crystal  space group  case  theory  remark  result
Fe3Al  Fm-3m  Mg substituting for Al, 1 in 8  r²SCAN  -  density of states within about 0.4 eV of the Fermi level 0.747 states/eV per atom; spin polarisation near the Fermi level -54.91 %; net spin moment of the cell 60.01 μB; largest spin moment on one atom 2.675 μB
triclinic Al$_2$HgTe$_2$Se$_2$  P1  -  GGA-PBEsol  doubtful  hole mass (harmonic mean over directions) 0.777 m_e
tetragonal Y$_3$CBi(100)  P4/mbm  6.9 Å film  v2-sregTM  -  density of states within about 0.2 eV of the Fermi level 0.806 states/eV per atom
cubic IrTi$_3$(110)  Fm$\bar{3}$m  4.4 Å film  r2SCAN+SOC  -  density of states within about 0.2 eV of the Fermi level 1.677 states/eV per atom
tetragonal SnHfO$_4$  I$\bar{4}$m2  -  r²SCAN  -  lattice constant a 3.959 Å; lattice constant c 10.58 Å
monoclinic PtZrSSe$_3$  Pm  neutral Pt on the Zr site, 24-atom cell, from the pure elements  HSE06+D3(BJ)  doubtful: it includes the strain energy of another functional's geometry  formation energy 3.4 eV
tetragonal Co$_2$Fe  P4/mmm  neutral vacant Fe site, 24-atom cell, Co-rich  GGA-PBEsol  -  formation energy 1.8 eV
tetragonal CuZrHf$_4$  P4/mmm  Ta substitutional on Zr, 1 in 4  AM05  doubtful: it includes the strain energy of another functional's geometry  substitution energy 0.6 eV
tetragonal PdRh$_2$La$_2$  P4/mbm  -  GGA-PBEsol  doubtful: the cell is unstable against strain in DFT  elastic constant C11 98.67 GPa; elastic constant C12 139.4 GPa; elastic constant C13 78.47 GPa; elastic constant C33 134.9 GPa; elastic constant C44 15.83 GPa
Sr5N2SeS  Cm  -  HSE  -  formation energy -1.2 eV per atom
hexagonal Mg$_7$Sb  P$\bar{6}$m2  neutral vacant Mg site (site 3 of 3), 48-atom cell, Mg-rich  r²SCAN  doubtful  formation energy 0.6 eV
cubic Bi$_2$Pd$_3$S$_2$  I2$_1$3  neutral Pd on the Bi site, 28-atom cell  r2SCAN+rVV10  -  density of states within about 0.4 eV of the Fermi level 0.306 states/eV per atom
tetragonal EuHBr(100)  P4/nmm  8.1 Å film  SevenNet-0 (machine-learned potential)  -  surface energy 0.4 J/m²
Mg2CoZn3  R-3m  neutral Co-on-Zn antisite, 24-atom cell, from the pure elements  GGA-PBEsol  doubtful  formation energy 0.5 eV
tetragonal Au$_2$RhSc(100)  I$\bar{4}$m2  8.1 Å film  SG4  -  work function 4.1 eV
LaFeIrSi2  I-4m2  Ca substituting for La, 1 in 5  r²SCAN  -  density of states within about 0.4 eV of the Fermi level 0.496 states/eV per atom